We ran rSCAN on a nanosheet of Bi3SbSe6 (remark: doubtful) and found that its ionization potential (IP) is 6.04 eV.